compound & space group & functional & remark & result \\
\hline
Mg₂NiPd & P4/mmm, #123 & r²SCAN & - & volume-normalized absorption cross section of a small nanosphere in water (400–700 nm) 23 μm²/μm³; volume-normalized absorption cross section of a small nanosphere in water (700–1350 nm) 4.9 μm²/μm³ \\
Cs₃Pr₂ErTe₆ & C2/m, #12 & r2SCAN+rVV10 shifted to the HSE06 gap & 4f levels left out & theoretical optical absorption onset relative to Eg 0.74 eV; direct absorption onset at α = 10 μm⁻¹ 2.74 eV; direct contribution to the absorption coefficient at 589 nm 0.00 per μm; η_max of an ideal 0.5 μm thick solar cell (direct transitions only) 7.0 % \\
K₁₀O₃I₄ & I4/mmm, #139 & r2SCAN+rVV10 & - & enthalpy of formation -1.48 eV per atom \\
AgCuInF₆ & C2/c, #15 & r2SCAN+U & - & maximum spin moment within an atomic sphere 0.81 μ_B \\
Y2BiAs & P63/mmc & r2SCAN+rVV10 & - & free-carrier plasma frequency 2.26 eV; root-mean-square Fermi velocity 5.71 ×10⁵ m/s; figure of merit ρ0λ 57.0 ×10⁻¹⁶ Ω m²; smallest intraband plasma frequency 1.62 eV; ωp,max 2.51 eV; resistivity scaling figure of merit ρλ for the best axis 47.5 ×10⁻¹⁶ Ω m² \\
Sr2AuSn & P4/mmm & r²SCAN & metallic, and in good metals electrons carry most of the heat & bulk-to-shear modulus ratio 1.72; longitudinal sound velocity 3.23 km/s; transverse sound velocity 1.85 km/s; mean acoustic wave velocity 2.05 km/s; Debye temperature TD 196 K; glass limit of κ_lat 0.40 W/(m K) \\
FeAsO₄ & P1̄, #2 & r2SCAN+U & - & C44 47.6 GPa; C55 25.2 GPa; C66 21.0 GPa; C14 7.7 GPa; C15 3.2 GPa; C16 -13.9 GPa \\
C₂₁H₁₅FO₂ & P2₁, #4 & r2SCAN+rVV10 & - & per-atom electron population of the occupied F(2p) states 5.3; band center ε_2p − E_VBM of occupied F states -5.56 eV \\
Ra₂MnGe₂O₇ & P4̄2₁m, #113 & r2SCAN+U & - & average Bader volume per Ra atom 28.9 Å3; average Bader volume per Mn atom 13.2 Å3; average Bader volume per Ge atom 8.5 Å3; average Bader volume per O atom 17.3 Å3 \\
C₁₀H₁₄O₂ & P2₁, #4 & r2SCAN+rVV10 & - & energy above the convex hull 120 meV per atom; cohesive energy of the solid 4.69 eV per atom; D_calc 1.26 g/cm^3 \\
Y₂Cu₄Zn₅ & Immm, #71 & r²SCAN & - & volume-normalized absorption cross section of a small nanosphere in water (400–700 nm) 26 μm²/μm³; volume-normalized absorption cross section of a small nanosphere in water (700–1350 nm) 3.8 μm²/μm³ \\
GeH₂I₂ & C2/m, #12 & r2SCAN+rVV10 & - & enthalpy of formation -0.17 eV per atom \\
KNiNpS3 & Cmcm & r²SCAN & - & electron effective mass along a 3.3 mₑ; electron effective mass along the c axis 26 mₑ \\
Ni₈InSn₂ & Immm, #71 & r²SCAN & - & saturation magnetization 0.033 T; P(EF) -18 % \\
LuAg₃Cl₆ & R3̄, #148 & r2SCAN+rVV10 & - & average volume per atom 24.0 Å^3/atom \\
C11H18N2Sn & P-1 & r2SCAN with spin–orbit coupling & - & r²SCAN energy gap with spin-orbit interaction 3.21 eV \\
EuYPb6 & P4/mmm & r²SCAN & - & per-atom electron population of the occupied Pb(6s) states 1.7; occupied Pb 6s band centre relative to EF -8.58 eV; per-atom electron population of the occupied Pb(6p) states 2.4; occupied Pb 6p band centre relative to EF -2.62 eV \\
Sr₂Pd₃AuSi₄ & P4̄m2, #115 & r²SCAN & - & absorptive part ε2 of the interband dielectric function averaged from 800 to 2500 nm 24 \\
Ba3InGaSn2 & Imm2 & r²SCAN & - & B0 32 GPa \\
Ag₃Cl₂F₃ & Cm, #8 & r²SCAN & - & Ag-4d N(EF) per eV per Ag atom 0.54; Cl-3p N(EF) per eV per Cl atom 0.46; F-2p N(EF) per eV per F atom 0.20 \\
LaRhPtIn & P3̄m1, #164 & r²SCAN & - & enthalpy of formation -0.84 eV per atom \\
CsLiSnSe2 & C2/m & r2SCAN+rVV10 & - & effective electron mass in the b direction 0.18 mₑ; effective mass of electrons in the [101̄] direction 0.45 mₑ; electron m* at 28° relative to [101] 0.96 mₑ \\
K₂Na₃Pb & R3̄m, #166 & r²SCAN & - & mean Bader charge on potassium atoms 0.65 e; mean Bader charge on sodium atoms 0.46 e; mean Bader charge on lead atoms -2.70 e \\
SrPtS3 & Pnma & r²SCAN & - & shortest Pt–S bond length 2.39 Å; shortest Sr–S bond length 2.99 Å \\
CaRh₄Ga₂Si & R3̄m, #166 & r²SCAN & - & L* 77; CIELAB a* (+ red, − green) 0.00; colour coordinate b* 3; chroma C* 3 \\
Rb2HgGeBr6 & R-3 & r2SCAN+rVV10 shifted to the HSE06 gap & - & theoretical optical absorption onset relative to Eg 0.94 eV; direct absorption onset at α = 10 μm⁻¹ 1.93 eV; direct contribution to the absorption coefficient at 589 nm 50 per μm; η_max of an ideal 0.5 μm thick solar cell (direct transitions only) 10.0 % \\
TiNb₄Sn & Cmmm, #65 & r²SCAN & - & mean Bader charge on titanium atoms 0.94 e; mean Bader charge on niobium atoms 0.05 e; mean Bader charge on tin atoms -1.13 e \\
La₃YCo₂ & C2/m, #12 & r²SCAN & - & shortest La–Co bond length 2.47 Å; shortest Y–Co bond length 2.73 Å \\
ZnAsF₅ & C2/c, #15 & r²SCAN & - & per-atom electron population of the occupied F(2p) states 5.6; band center ε_2p − E_VBM of occupied F states -3.36 eV \\
Ba6Si2Bi & Immm & r²SCAN & - & Fermi-level DOS including spin-orbit effects 0.27 per eV per atom \\
Y₂Ni₁₂Si₇ & P6̄, #174 & r²SCAN & - & g(EF) 0.41 per eV per atom \\
K3Lu(PO4)2 & P21/m & r2SCAN shifted to the HSE06 gap & - & long-wavelength index of refraction 1.65; high-frequency relative permittivity 2.71; refractive index at a wavelength of 589 nm 1.66; double refraction at long wavelengths 0.014; birefringence (λ = 589 nm) 0.014; Abbe number 74 \\